formula & space group & case & theory & remark & result \\
\hline
AlH$_{2}$F(ads) → AlHF(ads) + H(ads) on Al-terminated D023-ZrAl$_{3}$(110) & - & - & harmonic transition-state theory on rev-vdW-DF2 & this method missed its lab check on barriers & log10 k$_{fwd}$ (s⁻¹) at 200 °C 10.9; log10 k$_{fwd}$ (s⁻¹) at 300 °C 11.4; log10 k$_{fwd}$ (s⁻¹) at 400 °C 11.7; common logarithm of the rate constant of the back reaction in s⁻¹ per site, at 300 °C and unit coverages 11.9; log10 of the reaction probability per incident gas molecule at 300 °C 0.0 \\
amorphous Ga-Zn-O with Ga:Zn = 1:1 & - & O atom (bonded to 2 Ga and 1 Zn at 1.84 to 2.01 Å), defect-free quenched configuration #6 & LAK on r2SCAN geometries & such values missed their lab check; a learned potential made the glass & ¹⁷O quadrupolar coupling constant C_Q 5.25 MHz \\
β-Si$_{3}$N$_{4}$(0001) terminated with 6.0 NH$_{2}$ and 6.0 NH groups per nm² & - & reaction N-H* + SiH3Cl → N-SiH3* + HCl (first ligand exchange), cell area 1.50 nm² & HSE06-D3(BJ)//r2SCAN+rVV10 & - & calculated pre-reaction bandgap of the thin slab with surface states included 4.14 eV; pre-reaction HOMO level of the slab relative to E$_{vac}$ -4.86 eV; energy of the slab's lowest unoccupied state relative to the vacuum level before reaction -0.72 eV; calculated thin-slab band gap including surface states after the reaction and removal of any gaseous product 4.33 eV; top of the slab's occupied states referenced to vacuum after the step once any gaseous product has left -5.14 eV; slab LUMO energy relative to vacuum after the reaction step (any gaseous product removed) -0.81 eV \\
zinc oxide (ZnO) & - & Cu$_{\mathrm{Zn}}$–Vac$_{\mathrm{O}}$ complex, total magnetic moment 0 μB for q = +1 and 1 μB for q = 0 & HISS & a lower electronic state was found; one charge is never the lowest (negative U); one vibration describes it poorly; the carrier changes its orbital on the way; from an extrapolated curve; such barriers missed their lab check, and real ones can be far lower & classical e⁻ capture barrier (CCD curve crossing, q$_{initial}$ = +1) 0.60 eV; Marcus barrier for electron capture in charge state +1 0.54 eV; Marcus activation energy for hole capture by the defect in charge state 0 0.00 eV \\
Ru substituting for Si at the coincidence interface of C54 TiSi2(001) with two sheets of graphene & - & one solute atom per 0.59 nm², matched at 1:4 surface cells, rotated by 0.1°, graphene strained by -2.8% and -3.4%, with a the shortest axis and c the longest & RPBE+D4 & the same calculation in r2SCAN missed its lab check; an idealized interface, with no sites tried inside the graphene; may depend strongly on the coverage; the fracture surfaces are metastable & Δ(2γ_int) per solute atom in the Rice-Wang model, solute on the TiSi$_{2}$ fracture surface (negative = embrittling) -0.23 eV \\
bare ($\bar{1}$11) surface of the monoclinic polymorph of ZrO$_{2}$ & - & ordered monolayer of the carboxylic acid C12H22O2 (R-COOH → RCOO* + H*, R = undec-10-enyl, H* on a surface anion), surface density 2.25 molecules per nm², 1 in each cell & rev-vdW-DF2 & not checked against measurements & grafting energy per molecule from the vapour onto the ungrafted surface (favourable when negative) -3.07 eV; SAM formation energy per area vs the unfunctionalized surface and gas-phase precursor (favorable when negative) -6.9 eV/nm² \\
Ru(0001)-(2×2)-O (hcp hollow, 1/4 ML) & - & band of the antisymmetric C-H stretch of CH3 bonded to Pt (6 modes per cell) at the reacting site after the step Pt(MeCp)Me3 → C9H15Pt* + H* (Pt(MeCp)Me3 dissociates at a C-H bond of the ring's methyl), 1.0 nm² surface cell & rev-vdW-DF2 & such values missed their lab check in r2SCAN+rVV10; the product may have lower forms & harmonic freq. (intensity-weighted avg.) 3025 cm⁻¹ \\
magnesium oxide (MgO) & - & B$_{\mathrm{Mg}}$–B$_{\mathrm{Mg}}$ complex, charge +1, spin 1/2, about C2 symmetry, nucleus: Mg with 6 O at 2.00 to 2.15 Å and 1 B at 2.43 Å, 2.43 Å from the atom with the most spin, mean of 2 alike & DD-PBE0 on HSE06 geometries & this charge is never the stable one; the isotropic part lacks core polarization & isotropic part of the ²⁵Mg hyperfine tensor -0.91 MHz; anisotropic ²⁵Mg hyperfine coupling constant b (A∥ = a + 2b) -0.15 MHz \\
hexagonal hafnium diboride (HfB$_{2}$) & P6/mmm & (10$\bar{1}$0) surface plane, AlB$_{2}$-type structure, 16.3 Å slab, stepped surface, 4.69 × 4.69 Å cell at 96°, one of the two faces, B atom 1.69 Å below the topmost atom & r²SCAN & r2SCAN probably overstates the clean faces' magnetism & net Bader charge -1.20 e; minimum B-B distance 1.805 Å \\
cadmium telluride (CdTe) & - & Vac$_{\mathrm{Cd}}$–Vac$_{\mathrm{Te}}$ complex, charge 0, atom: Cd with 4 Te at 2.79 to 2.87 Å, 4.5 Å from the defect & r2SCAN ΔSCF & such values missed their lab check, which had only other elements & change in cadmium 3d binding energy from its perfect-crystal value -0.25 eV; initial-state contribution to the Cd 3d core-level shift relative to the perfect crystal -0.26 eV; screening contribution to the Cd 3d binding-energy shift with respect to the pristine crystal 0.01 eV \\
gallium arsenide (GaAs) & - & Ga$_{\mathrm{As}}$–Li$_{\mathrm{i}}$ complex, global-minimum configuration found for each charge state & DD-r2SCAN & - & lowest principal value of the force dipole tensor at defect charge q = -1, Fermi level at the top of the valence band (positive when it dilates the crystal) 4.6 eV; median eigenvalue of P$_{ij}$ for q = -1 and E$_{F}$ = E$_{v}$ (positive = lattice expansion) 4.6 eV; largest principal value of the elastic dipole tensor in charge state -1 with the Fermi level at the VBM (positive for lattice expansion) 6.4 eV \\
alpha-arsenic telluride & - & Be$_{\mathrm{As}}$ center, Wyckoff position 4i, 6-fold coordinated by Te, average bond length 2.87 Å & DD-RSH-CAM & this charge state isn't settled & nearest-neighbour distance d$_{NN}$ of Be (neighbour: Te), charge -1 2.41 Å; Be displacement from the ideal lattice site, charge state -1 0.80 Å \\